DFT results

- BaFeN2 (Cmce): DFT-r2SCAN net spin moment 0.00 Bohr magnetons per atom
- Tl3Fe5O10 (R3): r2SCAN+U net spin moment 0.28 Bohr magnetons per atom